We ran DFT (r2SCAN) on an In atom (bonded to 5 O; 3.67 Å from the defect) at an O vacancy (charge +2; the missing O was bonded to 4 In; nearest metals In at 2.2 Å, In at 2.5 Å, In at 2.9 Å, In at 3.0 Å and In at 3.6 Å) in amorphous-phase In₂O₃ (remark: not checked against measurements; a learned potential made the glass; without the cell's charged background, about 0.2 eV higher per unit of positive charge; with the core hole its sign may differ) and found that its initial-state In 1s core-level shift (CLS) from the mean In binding energy in the defect-free film is 0.18 eV and its In 1s BE shift (initial state only, same atom, defective minus pristine) is 0.05 eV. We ran transition-state theory on r2SCAN+rVV10 on the reaction Mo(NMe2)4 → Mo(NMe2)3* + NMe2* (with one of the surface's OH pulled off it and onto the Mo in the product's settled form, so that the unit has no bond to the surface; Mo(NMe2)4 = tetrakis(dimethylamido)molybdenum) on a-Al₂O₃ slab with 7.2 surface OH per nm² (1.11 nm² cell, gas at 10 Pa) (remark: this method missed its lab check on sticking probabilities; a higher saddle may lie on the way; a lower, reacted state exists; a product has no bond to the surface, and might desorb; a structure isn't fully relaxed; crowded by its periodic images; one patch of a glass that a learned potential made; other bonds change too; the product can fall back, so it assumes a further step that takes 1 s; the slab has a lower form; with estimated vibrations) and found that its log10(r_net / s⁻¹) per site at 150 °C, competing reactions neglected is -10.9, its log10(r_net / s⁻¹) per site at 250 °C, competing reactions neglected is -12.3, its log10(r_net / s⁻¹) per site at 350 °C, competing reactions neglected is -13.3 and its log10(r_net / s⁻¹) per site at 450 °C, competing reactions neglected is -14.0. When (cyclopentadienyl)tris(dimethylamido)hafnium adsorbed on a full inhibitor layer of pyrrole (bound by pyrrole + OH* → C4H4N* + H2O; 3.3 per nm²), less one molecule per cell, on amorphous HfO2 with 6.7 OH per nm² (1.19 nm² cell) is calculated with r2SCAN+rVV10 (remark: one patch of a glass that a learned potential made), the d_min(C_molecule–H_surface) is 2.08 Å, the vertical position of the precursor's Hf atom relative to the topmost non-hydrogen atom of the unperturbed layer, positive above is 0.1 Å and the adsorbate net charge from Bader analysis is 0.00 e. When the aqueous cleavage of the Si-O bond of Si(OH)3-OSi(OH)3 (a cluster model of SiO2) by water (2 further explicit waters, in pure water, associative path) is calculated with LC-ωPBE-D3(BJ)/SMD//B3LYP-D4 (remark: this method missed its lab check; the change with temperature is unreliable), the per-bond log10 TST rate (rate in s⁻¹) in water alone at T = 80 °C is -2.1 and the per-bond log10 TST rate (rate in s⁻¹) in water alone at T = 160 °C is -1.3. We ran HISS on H_i near the HfO₂/SiO₂/Si₀.₇₅Ge₀.₂₅(001) interface (Si₀.₇₅Ge₀.₂₅ strained to Si) (0.4 Å into the Si0.75Ge0.25 from interface 4, the lower (001) face of Si0.75Ge0.25 against SiO2, bonded to 2 Si at charge +1, bonded to 1 Si at charge -1, Fermi level at the VBM of Si0.75Ge0.25, against H2 molecules) (remark: one site in one model; not checked against measurements) and found that its defect formation energy in charge state +1 is 0.43 eV and its defect formation energy in charge state 0 is 1.32 eV. When the gas-phase dissociative electron attachment e⁻ + GaCl3(NH3) → GaCl2(NH3)⁻ (as loosely held pieces) + Cl is calculated with PBE0-D3(BJ)//ωB97X-D3(BJ) (remark: not checked against measurements), the reaction threshold energy from thermochemistry at 0 K is 2.10 eV. We ran rev-vdW-DF2 on NH₃* dissociation to NH₂* + H* on CH₂CHCH₂/Rh(111) with 3.0 CH₂CHCH₂ species/nm² (1.01 nm² cell) and found that its N-H separation at the saddle point for the dissociating bond is 1.64 Å, its ν_imag of the transition state (magnitude, slab frozen) is 908 cm-1, its net QTAIM charge on the adsorbate in the transition state is -0.21 e and its ΔE_ZPE‡ for the forward reaction is -0.30 eV. When an ordered monolayer of the phosphonic acid C4H11O3P (R-PO(OH)2 → RPO3H* + ½ H2, R = butyl) on bare Ru(0001) surface (4.54 molecules per nm², 2 per cell) is calculated with rev-vdW-DF2, the gauche defect count of the molecular tails is 0 per cell, the average number of bonds to the surface is 3 per molecule and the average distance from the adsorbate's O to the surface Ru atoms it is bonded to is 2.23 Å. When the reaction Si3H8(g) → Si3H7* + H* (dissociative adsorption) at two neighbouring rebonded atoms at a step's foot (bare Si and bare Si) on stepped Si(001)-(2×1) with rebonded SB steps, H-terminated except at the reaction site (4.73 nm² cell) is calculated with r2SCAN+rVV10, the Si-Si bond length of the newly formed bond in the product is 2.34 Å and the length of the newly formed H-Si bond in the product is 1.49 Å. When F⁻ formation from gaseous CF₃CHFCF₃ by electron-induced ion-pair dissociation, leaving CF₃CHFCF₂⁺ (parent molecule: 1,1,1,2,3,3,3-heptafluoropropane) is calculated with B2GP-PLYP-D3(BJ)//ωB97X-D3(BJ) (remark: not checked against measurements), the reaction threshold energy from thermochemistry at 0 K is 10.57 eV. When the gas-phase dissociative electron attachment e⁻ + RhCl(OH) → RhCl⁻ + OH is calculated with B2GP-PLYP-D3(BJ)//ωB97X-D3(BJ) (remark: not checked against measurements), the reaction threshold energy from thermochemistry at 0 K is 1.53 eV. We ran one-shot HSE06 on r2SCAN+rVV10 orbitals and geometries on a free-standing (011) film of 8 cation layers cut from polar orthorhombic (Pca21) Hf0.5Zr0.5O2 (polar axis c, Hf and Zr in alternate planes, with 3 H2O taken up on each face per 37 Å² cell) (remark: the same calculation in r2SCAN+rVV10 missed its lab check; includes the effect of the field from its faces' net charge; rough, as the bare film leaves this phase) and found that its integral adsorption energy per H₂O, starting from the uncovered film (negative for exothermic uptake) is -0.919 eV. When the homogeneous gas reaction IrH(CO)₄ + OH → Ir(CO)₄ + H₂O (abstraction route) is calculated with ωB97X-D3(BJ), the first product's Hirshfeld charge on iridium is -0.04 e, the r_O–H (new bond in product 2) is 0.96 Å, the second-product Mayer bond order for the newly created O–H bond is 1.00 and the O Hirshfeld charge (product 2) is -0.33 e. When Mo₂OsB₂ [Pnnm, #58] (r2SCAN structure, axes c < a < b) is calculated with hybrid DFT (HSE06), the ρ₀λ product along a (constant mean free path approximation) is 17.6 ×10⁻¹⁶ Ω m², the resistivity–mean free path product for transport along b, constant-λ approximation is 12.9 ×10⁻¹⁶ Ω m², the product of bulk resistivity and electron mean free path for current along c, with constant mean free path is 9.49 ×10⁻¹⁶ Ω m² and the resistivity-mean free path product ρλ in the constant-λ approximation (from the orientationally averaged conductivity) is 12.5 ×10⁻¹⁶ Ω m². When BOF₃²⁻ (aq) (tetrahedral, singlet) is calculated with ωB97M-V/SMD//B3LYP-D4 with no outer waters, the highest occupied orbital eigenvalue ε_H is -8.820 eV, the energy of the lowest unoccupied molecular orbital (which may be diffuse) is 0.990 eV, the ΔG_solv (implicit solvent) is -1025.0 kJ/mol and the dipole moment about the center of mass is 5.09 D. When the aqueous reaction with reactants CH₃C(O)OOH and SiH(GeH₃)(SiH₃)₂ and products CH₃COOH and SiH(GeH₃)(SiH₃)(OSiH₃) (undissociated molecules at 1 mol/L in pure water, no explicit solvent) is calculated with PBE0-D3(BJ)/SMD//B3LYP-D4 (remark: checked against only a few measurements), the Δ_rG(25 °C) is -454.1 kJ/mol. When a surface Si vacancy on Si-terminated Pt₂Si(001) (I4/mmm phase) (ideal cut, lowest-energy termination) is calculated with RPBE (remark: not checked against measurements; this ideal face wouldn't be stable in equilibrium), the effective formation energy E_f,eff at T = 300 °C, referenced to the stoichiometric bulk is -0.33 eV. We ran rev-vdW-DF2//r2SCAN+rVV10 on SiHCl3 adsorbed on clean Ge(100)-p(2×2) with buckled dimers (1.28 nm² cell) (remark: this method missed its lab check on desorption) and found that its E_ads of the molecule (negative = bound) is -0.40 eV. We ran DFT (r2SCAN) on an O atom (bonded to 4 In at 2.15 to 2.55 Å) in In-Ga-Zn oxide (amorphous, 3:1:1 metal atomic ratio) (defect-free, quenched sample 1) (remark: such values missed their lab check; a learned potential made the glass) and found that its ¹⁷O quadrupole coupling constant (C_Q) is 2.49 MHz and its asymmetry η_Q of the quadrupole coupling tensor is 0.19. When Al substituting for Si at the (113) twin boundary in C54 TiSi2 (1.4 solute atoms per nm², with a the shortest axis and c the longest) is calculated with DFT (PBEsol) (remark: not checked against measurements), the segregation energy at the most favorable site relative to the corresponding bulk TiSi₂ site, negative if segregating is -0.71 eV. We ran r2SCAN on r2SCAN+rVV10 geometries on a C atom (bonded to O and 2 C, and to Mo of the surface; C-O 1.46 Å, C-C 1.47 to 1.50 Å, C-surface Mo 2.16 Å) of intact adsorbed hexafluoroacetylacetone (enol) on clean Mo(110) surface (coverage 0.89 per nm²) and found that its ground-state Bader charge of C is 0.21 e, its Bader atomic charge q(C) in the core-hole final state, hole charge counted is -0.62 e and its number of electrons gained by the adsorbate on core-hole formation from Bader analysis, which overestimates the charge transfer is 0.78. We ran transition-state theory on ωB97M(2)//PBE0-D3(BJ) on the gas-phase reaction Zn(OiPr)2 + H2S → Zn(OiPr)(SH) + iPrOH (remark: not checked against measurements; the reactants first form a complex; the barrier from the reactants' complex may be much higher) and found that its log10 k_eff (s⁻¹) per molecule at 100 Pa co-reactant pressure and 200 °C is 3.1, its log10 k_eff (s⁻¹) per molecule at 100 Pa co-reactant pressure and 300 °C is 2.9 and its log10 k_eff (s⁻¹) per molecule at 100 Pa co-reactant pressure and 400 °C is 2.8. When the Cu–As pair (neutral atoms, isolated) (lowest electronic state found, relative to the separate atoms) is calculated with scalar-relativistic ωB97M-V (remark: not checked against measurements), the interaction energy ΔE_int at 2 Å is -1.703 eV. When an O atom (bonded to 2 In and 1 Ga at 1.93 to 2.15 Å) in In-Ga-Zn oxide (amorphous, 4:1:1 metal atomic ratio) (defect-free, quenched sample 1) is calculated with DFT (r2SCAN) (remark: such values missed their lab check; a learned potential made the glass), the ¹⁷O quadrupole coupling constant (C_Q) is 2.96 MHz and the asymmetry η_Q of the quadrupole coupling tensor is 0.70. We ran HSE06 on r2SCAN geometries on interstitial H at the Si core of the basal 90° Shockley partial in SiC [P63mc] (4H polytype, Burgers vector 1/3⟨1-100⟩, line along ⟨11-20⟩, glide plane (0001), core structure: glide set, with the single-period reconstruction, one defect per 12.3 Å of line) (remark: not checked against measurements) and found that its ground-state charge of the core-segregated defect with E_F at the middle of the band gap is 1 e, its stable q (bulk site, E_F − E_V = E_g/2) is 1 e, its charge transition level ε(+1/0) at the dislocation core, relative to the bulk VBM is 1.84 eV, its charge transition level ε(0/-1) at the dislocation core, relative to the bulk VBM is 1.98 eV and its ε(+1/-1) − E_VBM in the bulk is 1.77 eV. When a Zn atom (bonded to 3 O and 1 H; to 3 O without the defect; 1.75 Å from the defect) at an O vacancy holding one H (charge -1; as H on metal; the missing O was bonded to 4 Zn; nearest metals Zn at 1.4 Å, Zn at 1.6 Å, Zn at 1.8 Å, Zn at 2.2 Å and Zn at 3.6 Å) in amorphous GaZnO_x (Ga/Zn = 1/5) is calculated with HSE06 on r2SCAN geometries (remark: such values missed their lab check; a learned potential made the glass; metals trap two of the electrons, and in HSE06 such forms are almost never as stable as charge +1), the ⁶⁷Zn quadrupolar coupling constant C_Q is 26.6 MHz. We ran rev-vdW-DF2 on the reaction CH3C(O)O* → CH2C(O)O* + H* on Ir(111) precovered with 9.7 O per nm² (1.03 nm² cell) (remark: not checked against measurements; the layer rearranges into a higher form than its reference, and a lower one may exist; the search may have missed a lower arrangement of the layer) and found that its energy change of the surface reaction, each species adsorbed on its own is 1.27 eV. We ran PBEsol with a finer k-mesh on r2SCAN+rVV10 geometries on a ferroelectric Pca2_1 Hf₀.₅Zr₀.₅O₂(001) film sandwiched between W(110) electrodes under short-circuit conditions (8 cation planes thick, ordered alloy, bcc W strained to fit the film, abrupt single-domain model, polarization counted from cubic fluorite, with 1 O added for each outermost cation at its top interface, polarized toward the top interface) (remark: not checked against measurements; includes any change in the interface's reconstruction) and found that its excess-oxygen formation energy at the initially stoichiometric interface (uncorrected, chemical potential set by O₂ at 0 K) is -3.86 eV per O added. When H-adatom-decorated Nb_W in isolated 1L 2H-WS₂ is calculated with hybrid DFT (HSE06) (remark: the same atoms are lower as another defect; not checked against measurements), the E_bind (neutral defects, energy cost of separating the pair) is 1.80 eV. When the reaction Ni(tmeda)Cl2* + H* → Ni(tmeda)Cl* + HCl* on Ni/Si-terminated NiSi(111) (tmeda: tetramethylethylenediamine) is calculated with RPBE//rev-vdW-DF2 (remark: this method puts whole depositions too far uphill), the energy change of the surface reaction, each species adsorbed on its own is 0.01 eV. We ran LAK on r2SCAN geometries on an O atom (neighbours Ga at 1.86 Å (which has 4 O), Ga at 1.97 Å (5 O), In at 2.11 Å (6 O); 2.4 Å from the defect) at an O vacancy (charge 0; the missing O was bonded to 2 Ga and 1 Zn; nearest metals Zn at 1.5 Å, Ga at 1.6 Å, Ga at 2.3 Å, Ga at 2.5 Å and Ga at 3.4 Å) in In-Ga-Zn oxide (amorphous, 2:1:1 metal atomic ratio) (remark: such values missed their lab check; a learned potential made the glass) and found that its ¹⁷O quadrupole coupling constant (C_Q) is 4.68 MHz and its asymmetry η_Q of the quadrupole coupling tensor is 0.64. We ran transition-state theory on HSE06-D3(BJ)//r2SCAN+rVV10 on butylamine adsorbed on a-SiO₂ slab with 4.1 surface OH per nm² (1.45 nm² cell) (remark: not checked against measurements; one patch of a glass that a learned potential made; the slab has a lower form) and found that its k_B T² d ln k_des/dT for molecular desorption at 250 °C is 1.30 eV, its lg(k_des/s⁻¹), molecular desorption, T = 150 °C is 2.9, its lg(k_des/s⁻¹), molecular desorption, T = 250 °C is 5.8, its lg(k_des/s⁻¹), molecular desorption, T = 350 °C is 7.8 and its lg(k_des/s⁻¹), molecular desorption, T = 450 °C is 9.2.